Task: estimate the r²SCAN result for the neutral Ir vacancy in Ti₂Fe₂IrRhAl₂ in P4̄m2, tetragonal (pure-element reservoirs, 32-atom supercell).
Answer: defect formation energy 4.3 eV

Q: What does GGA-PBEsol give for neutral antisite Mg on the Cu sublattice in MgH₆Cu₃O₆Cl₂ in P3̄m1, trigonal (pure-element reservoirs, 36-atom supercell)?
A: The defect formation energy is -4.4 eV.

Task: estimate the rev-vdW-DF2 result for a neutral Ge vacancy (next to 2 Ge, 3 Si and 5 W) in W4MoGe5Si5 in Cm (30-atom cell, from the pure elements) (remark: doubtful: it includes the strain energy of another functional's geometry).
Answer: defect formation energy 1.2 eV

Task: estimate the MACE-MPA-0 (machine-learned potential) result for neutral antisite Ag on the Al sublattice in Co₂NiAgAl₄ in Cmmm, orthorhombic (pure-element reservoirs, 32-atom supercell).
Answer: defect formation energy 1.4 eV

Q: What does HSE give for a neutral Ti vacancy (site 3 of 4) in Ti3Te5 in P-1 (32-atom cell, Te-rich) (remark: doubtful: it includes the strain energy of another functional's geometry)?
A: The defect formation energy is 0.2 eV.

Task: estimate the HSE result for a neutral Sn vacancy (next to 3 Sc, 6 Sn and 3 Zr) in Sc3ZrSn2N2 in P3m1 (32-atom cell, from the pure elements) (remark: doubtful: it includes the strain energy of another functional's geometry).
Answer: defect formation energy 2.3 eV

Q: What does GGA-PBEsol give for a neutral Ag self-interstitial in Au₃Ag₂In₃ in C2/m, monoclinic (pure-element reservoirs, 24-atom supercell) (remark: doubtful: the cell, or its vacuum, may be too small for this result)?
A: The defect formation energy is 1.0 eV.

Q: What does HSE give for a neutral Hf self-interstitial in HfZr₂Pd in P4/mmm, tetragonal (pure-element reservoirs, 32-atom supercell) (remark: doubtful: it includes the strain energy of another functional's geometry)?
A: The defect formation energy is 3.9 eV.

Task: estimate the GGA-PBEsol result for a neutral V vacancy in V2MoB6 in P6/mmm (54-atom cell, from the pure elements).
Answer: defect formation energy 2.0 eV

Q: What does GGA-PBEsol give for the neutral Te vacancy (site 3 of 4) in MgCd₅S₂Te₄ in Cm, monoclinic (pure-element reservoirs, 24-atom supercell)?
A: The defect formation energy is 2.4 eV.

Q: What does MACE-MPA-0 (machine-learned potential) give for the neutral Ba vacancy in Ba₂ZnAl₇ in P4̄m2, tetragonal (pure-element reservoirs, 40-atom supercell)?
A: The defect formation energy is 3.0 eV.

Task: estimate the HSE result for the neutral S vacancy (site 1 of 5) in HgZn₆S₅Se₂ in R3m, rhombohedral (pure-element reservoirs, 42-atom supercell) (remark: doubtful: it includes the strain energy of another functional's geometry).
Answer: defect formation energy 3.9 eV